Ba3CaAu4 (space group P4/mmm) was studied in r²SCAN, where its average Bader volume of Ba equals 27.1 Å^3, its average Bader volume of Ca equals 14.2 Å^3 and its average Bader volume of Au equals 35.2 Å^3. Within r²SCAN, Tm₂Si₂O₇ (space group #2) is found to have a stiffness coefficient c11 of 270 GPa, a stiffness coefficient c12 of 85.0 GPa, a stiffness coefficient c13 of 114 GPa, a stiffness coefficient c22 of 289 GPa, a stiffness coefficient c23 of 65.4 GPa and a stiffness coefficient c33 of 210 GPa. Within r2SCAN+rVV10, C15H22AlNO (space group P-1) is found to have an incompressibility of 11 GPa. Within HSE, C₂₆H₂₀N₂O₂S₄ (space group #2) is found to have a theoretical bandgap energy of 1.51 eV. PdIn4 (space group I4/mmm) was studied in r²SCAN, where its electric field gradient V_zz at Pd equals -0.54 ×10²¹ V/m², its palladium electric field gradient (EFG) asymmetry parameter equals 0.00, its magnitude of C_Q(Pd) equals 8.59 MHz, its highest pure quadrupole resonance frequency of palladium equals 2.58 MHz, its electric field gradient V_zz at In equals 11.2 ×10²¹ V/m² and its indium electric field gradient (EFG) asymmetry parameter equals 0.24. Within r²SCAN, the Sr-Ca-Ag-Ga compound SrCaAgGa (space group #216) is found to have a volume-specific absorption cross-section σ_abs/V of a small sphere in H₂O (400–700 nm) of 29 μm²/μm³ and a volume-specific absorption cross-section σ_abs/V of a small sphere in H₂O (700–1350 nm) of 11 μm²/μm³. francium magnesium iodide (FrMgI₃) (space group #194) was studied in r2SCAN+rVV10 shifted to the HSE06 gap, where its static refractive index n(0) equals 1.95, its clamped-ion dielectric permittivity ε(∞) equals 3.80, its refractive index n (λ = 589 nm) equals 2.00, its static electronic birefringence equals 0.001, its birefringence at 589 nm equals 0.002 and its Abbe value equals 26. LaPN₂ (space group #15) was studied in r2SCAN shifted to the HSE06 gap, where its static refractive index n(0) equals 2.35, its clamped-ion dielectric permittivity ε(∞) equals 5.54, its refractive index n (λ = 589 nm) equals 2.52, its static electronic birefringence equals 0.405, its birefringence at 589 nm equals 0.500 and its threshold energy for direct absorption of 1 per micrometer equals 2.68 eV.